Q: What does r2SCAN+rVV10 give for pseudomorphic Rh/Ag(111)?
A: The biaxial misfit strain relative to the film's own fcc (111) plane (tensile positive) is 7.6 %.

Q: What does HSE06 ΔSCF on r2SCAN+rVV10 geometries give for an O atom (in Cl4MoO; bonded to Mo, and to Si of the surface) of reacted MoOCl4 (inserted into a surface Si-O bond) on dried a-SiO2 with strained, exposed Si atoms and 1.4 free OH groups per nm² (coverage 0.69 per nm²) (remark: its lab check passed, but had no case like this; one small patch, and a learned potential made the glass; the surface is metastable, as it has a lower form; other products may be lower)?
A: The O 1s core-electron binding energy (CEBE) from the adsorbate-free substrate's vacuum level on a scale anchored to one measured line is 537.64 eV and the O 1s core-level shift with respect to the substrate line is -0.52 eV.

Task: estimate the ωB97X-D3(BJ) result for the reactant complex of the gas-phase reaction HfCp2Cl2 + Si(O)(OSiH3)2 → Hf(OSi(OSiH3)2(cyclo[CHCHCHCHCH]))CpCl2 (singlet; second reactant: a molecular model of a silanone, which is an Si=O; surface modeled: silica).
Answer: r_Hf–C (bond cleaved in the reaction) 2.46 angstrom, Mayer bond order (MBO) of the Hf–C bond cleaved during the reaction 2.06, Hf–O distance (bond formed in the reaction) 4.03 angstrom, bond order (Mayer) of the Hf–O bond formed on going from reactants to products 0.00, Si–C distance (bond formed in the reaction) 3.79 angstrom and bond order (Mayer) of the Si–C bond formed on going from reactants to products 0.00

Q: What does BEEF-vdW on rescaled rev-vdW-DF2 geometries give for phosphorus replacing one silicon atom in the topmost atomic plane of the nickel/silicon-terminated (010) surface of NiSi (axes b < a < c) (remark: the same calculation in rev-vdW-DF2 missed its lab check on pure metals; run without spin, though it may be magnetic)?
A: The substitution energy of P for Si (P referenced to gas-phase PH3 minus 3/2 H2, Si to solid Si) is -0.62 eV and the segregation energy ΔE_seg referenced to a like site 5.0 Å beneath the surface (negative values favour this site) is -0.60 eV.

Q: What does HSE06 on r2SCAN geometries give for an In atom (bonded to 6 O; 3.05 Å from the defect) at an O vacancy holding one H (charge -1; as H on metal; the missing O was bonded to 2 In and 2 Ga; nearest metals In at 2.0 Å, In at 2.3 Å, Ga at 2.3 Å, Ga at 2.3 Å and In at 2.9 Å) in amorphous In-Ga-Zn oxide (In:Ga:Zn = 3:2:1) (remark: such values missed their lab check, which had only other elements; a learned potential made the glass; it may ionize in a larger cell; metals trap two of the electrons, and in HSE06 such forms are almost never as stable as charge +1)?
A: The C_Q(¹¹⁵In) is -322 MHz.

Q: What does DFT-r2SCAN give for a Ga atom (bonded to 5 O; 2.69 Å from the defect) at interstitial H (charge -1; as H on metal; nearest metals Ga at 1.7 Å, Ga at 2.0 Å, Ga at 2.2 Å, Ga at 2.7 Å and Ga at 2.9 Å) in amorphous Ga-Zn oxide (Ga:Zn = 5:1) (remark: such values missed their lab check; a learned potential made the glass; usually not the lowest form at this charge)?
A: The nuclear quadrupole coupling constant C_Q of ⁷¹Ga is 22.6 MHz and the quadrupole asymmetry parameter η is 0.04.

Q: What does ωB97M(2)//PBE0-D3(BJ) give for the gas-phase reaction TaCl2(OiPr)3 → TaCl2(OiPr)2 + OiPr (remark: not checked against measurements)?
A: The BDE at 298 K is 440.6 kJ mol⁻¹.

Q: What does PBEsol on HSE06 geometries give for the model's 2 O atoms bonded to two Ga and two Zn in the amorphous InGa3Zn2O8 in a stack of amorphous HfO2/amorphous InGa3Zn2O8 heterostructure (remark: atoms' shifts narrowly missed their lab check; one small model of the interface)?
A: The mean initial-state ΔBE(O 1s) relative to the a-InGa3Zn2O8 interior average is 0.29 eV, the min. initial-state O 1s CLS (vs. a-InGa3Zn2O8 interior average) is 0.25 eV and the highest initial-state O 1s CLS from the average line in the interior of the amorphous InGa3Zn2O8 is 0.33 eV.

Task: estimate the CCSD(T)//ωB97X-D3(BJ) result for the gas-phase ion-pair formation e⁻ + C6H5Br → Ph⁺ + Br⁻ + e⁻ (parent molecule: bromobenzene) (remark: not checked against measurements).
Answer: thermodynamic threshold energy at 0 K 8.45 eV

Task: estimate the PBEsol ΔSCF on r2SCAN+rVV10 geometries result for a surface N atom (bonded to 3 H and Al; donating 2 H bonds to N, donating an H bond to O; 0.1 Å below the adsorbate-free surface's top heavy atom) beside reacted hexafluoroacetylacetone (enol) (split into C5HF6O2 (with no bond to the surface) and H (on N)) on AlN(0001) with 75% NH2 and 25% NH3 on the top-layer Al sites (coverage 1.00 per nm²) (remark: its lab check passed, but had no case like this; the slab has an unscreened polarization field; the slab's own field lowers the top's lines by roughly 0.55 eV against the substrate's; other products may be lower).
Answer: N 1s core-electron binding energy (CEBE) from the adsorbate-free substrate's vacuum level on a scale anchored to one measured line 402.95 eV and N 1s core-level shift with respect to the substrate line 2.11 eV

Task: estimate the r2SCAN+rVV10 result for SiMeCl3 adsorbed on bare Rh(111) (coverage 1.01 per nm², reacted: split into SiCH3Cl2 (on Rh) and Cl (on Rh), 1 Si-Cl bond opened) (remark: this method missed its lab check; other products may be lower).
Answer: reactive adsorption energy from the gas (negative if exothermic) -2.69 eV

Task: estimate the r2SCAN+rVV10//rev-vdW-DF2 result for the reaction CpH* → (Cp)* + H* on Al/Ni-terminated NiAl(110) precovered with 6.4 Al(CH3) per nm² (0.94 nm² cell) (remark: not checked against measurements).
Answer: reaction energy for separately adsorbed reactants and products 1.15 eV

Q: What does transition-state theory on optB88-vdW//r2SCAN+rVV10 give for the reaction Si-H* + Si2Cl6 → Si-Si(SiCl3)Cl2* + HCl on Si(100)-(2×1) with two H per dimer, one on each dimer atom (1.18 nm² cell, gas at 10 Pa) (remark: r2SCAN+rVV10 missed its lab check on sticking probabilities; with estimated vibrations)?
A: The log10(net TOF / s⁻¹) at 150 °C, without competing reactions is -14.5, the log10(net TOF / s⁻¹) at 250 °C, without competing reactions is -11.9, the log10(net TOF / s⁻¹) at 350 °C, without competing reactions is -10.0 and the log10(net TOF / s⁻¹) at 450 °C, without competing reactions is -8.7.

Q: What does LAK on r2SCAN geometries give for a Ga atom (bonded to 4 O; 3.54 Å from the defect) at interstitial H (charge +1; as a hydroxyl; nearest metals Ga at 2.4 Å, Ga at 2.5 Å, Ga at 2.5 Å, Zn at 2.6 Å and Zn at 2.7 Å) in non-crystalline Ga-Zn oxide of metal composition Ga:Zn = 1:1 (remark: such values missed their lab check; a learned potential made the glass)?
A: The nuclear quadrupole coupling constant C_Q of ⁷¹Ga is -11.2 MHz.

Task: estimate the DFT-r2SCAN result for an In atom (with a share of the trapped electrons; neighbours O at 2.27, 2.31, 2.38 and 2.49 Å; nearest metal Ga at 2.88 Å; 3.28 Å from the defect) at an O vacancy holding one H (charge -1; as H on metal; the missing O was bonded to 3 Ga and 1 Zn; nearest metals Ga at 2.0 Å, Ga at 2.2 Å, Ga at 2.4 Å, Zn at 2.4 Å and Ga at 3.0 Å) in amorphous 1:3:2 indium-gallium-zinc oxide (remark: not checked against measurements; a learned potential made the glass; it may ionize in a larger cell; metals trap two of the electrons, and in HSE06 such forms are almost never as stable as charge +1; includes a lasting rearrangement of the glass; without the cell's charged background, about 0.2 eV higher per unit of positive charge; with the core hole its sign may differ).
Answer: In 1s binding energy shift without final-state effects, relative to the In average in the defect-free film 0.21 eV and ΔEB(In 1s, initial state) with respect to the same site in the defect-free cell 0.24 eV

Q: What does DFT-r2SCAN give for an H atom (of a hydroxyl; nearest O at 0.971 and 2.15 Å; its O has Zn at 2.03 Å (which has 4 O), Zn at 2.11 Å (4 O), Zn at 2.12 Å (4 O)) at interstitial H (charge +1; as a hydroxyl; nearest metals Zn at 2.5 Å, Zn at 2.6 Å, Zn at 2.6 Å, In at 2.7 Å and In at 3.2 Å) in low-density a-InGaZnO4 (ρ = 5.24 g/cm³) (remark: such values missed their lab check, which had only other elements; a learned potential made the glass; includes a lasting rearrangement of the glass)?
A: The ²H QCC (C_Q) is 0.282 MHz and the quadrupole asymmetry parameter η is 0.03.

Q: What does DFT-HSE06 give for B on O's site in cubic Y2O3 (Ia-3)?
A: The closest boron–yttrium distance, charge state -3 is 2.28 angstrom and the displacement of B from the lattice site in charge state -3 is 0.41 angstrom.

Q: What does LDA on rescaled PBEsol geometries give for the (375) surface of CoSi2 (fluorite structure, unreconstructed, terrace ending in a whole Si-Co-Si layer, vicinal to (111), third lowest-energy edge termination in PBEsol at midway chemical potentials, whose least coordinated atom is Co with 4 neighbours, with 1 fewer Si atom per period than the crystal and its terraces would have) (remark: not checked against measurements)?
A: The workfunction is 4.88 eV.

Task: estimate the PBE0-D3(BJ) result for gaseous SiMe3(nBu).
Answer: d_min(Si-C), central atom to ligand 1.876 angstrom, maximum Si-C distance between the central atom and its ligands 1.882 angstrom, q_IAO of the central Si 1.19 e and net Bader charge on the Si center 2.84 e

Task: estimate the rev-vdW-DF2 result for CHCHCC adsorbed on the Al-terminated Al3Ta(110) surface.
Answer: minimum bond length from adsorbed-species carbon to surface aluminum 1.96 angstrom, minimum bond length from adsorbed-species carbon to surface tantalum 2.32 angstrom, longest C–C bond in the adsorbed species 1.43 angstrom and maximum C-H bond length within the adsorbate 1.10 angstrom

Task: estimate the r2SCAN+rVV10 result for an I atom (in HISi; bonded to Si, and to Ru of the surface) of reacted SiH2I2 (split into HISi (on O and Ru), H (on Ru) and I (on Ru)) on Ru(0001), with a quarter layer of O in hcp hollows (2×2) (coverage 0.99 per nm²) (remark: other products may be lower).
Answer: interatomic distance between bonded I and Si atoms 2.63 angstrom, I–Ru(surf) bond length 2.76 angstrom and Δz above the uppermost heavy atom of the adsorbate-free surface 1.6 angstrom

Q: What does rev-vdW-DF2 give for the CH2CCHCCH* → CHCCHCCH* + H* step on the Si-terminated PtSi(011) slab (axes b < a < c) (remark: not checked against measurements)?
A: The reaction energy for separately adsorbed reactants and products is 0.09 eV.

Q: What does scalar-relativistic r2SCAN give for a pair of neutral C and Br atoms in vacuum (lowest electronic state found, spin-unrestricted)?
A: The mean-square total spin ⟨S²⟩ at a distance of 0.9 Å is 0.75, the mean-square total spin ⟨S²⟩ at a distance of 1 Å is 0.75, the mean-square total spin ⟨S²⟩ at a distance of 1.1 Å is 0.76, the mean-square total spin ⟨S²⟩ at a distance of 1.2 Å is 0.76, the mean-square total spin ⟨S²⟩ at a distance of 1.3 Å is 0.76 and the mean-square total spin ⟨S²⟩ at a distance of 1.4 Å is 0.76.

Q: What does ωB97M(2)//PBE0-D3(BJ) give for the gas-phase reaction Si(NMe2)2(OiPr)2 → Si(NMe2)(OiPr)2 + NMe2 (remark: not checked against measurements)?
A: The BDE at 298 K is 435.9 kJ mol⁻¹.